Computed values

| Crystal | expt. | Theory | Magnetic moment [μB/atom] |
|---|---|---|---|
| B27 iron monoboride | saturation moment per atom = 0.56 μB (FeB type, bulk magnetic measurements) | DFT-LDA | 0.62 |